First-principles data

formula	space group	case	theory	remark	diffusion activation energy Q in the a direction at 300 °C for net transport of entire formula units (not tracer diffusion) [eV]	common logarithm of the a-axis net-transport diffusivity (not the tracer value) of whole formula units in cm²/s at 100 °C	common logarithm of the a-axis net-transport diffusivity (not the tracer value) of whole formula units in cm²/s at 300 °C	common logarithm of the a-axis net-transport diffusivity (not the tracer value) of whole formula units in cm²/s at 400 °C
ZrSi	Cmcm, orthorhombic	0.2 at.% Si-rich	RPBE + transition-state theory with r²SCAN vibrations	the same calculation in r2SCAN missed its lab check on diffusion in compounds; a lower path may exist	3.84	-54.9	-36.9	-31.9
Cu₃Al	Pmmn, orthorhombic	Cu-rich by 0.2 at.%, lattice parameter a smaller than b	PBEsol + transition-state theory with r²SCAN vibrations	the same calculation in r2SCAN missed its lab check on diffusion in compounds; leaves out a mechanism that could be faster; a lower path may exist	2.54	-32.1	-21.5	-18.1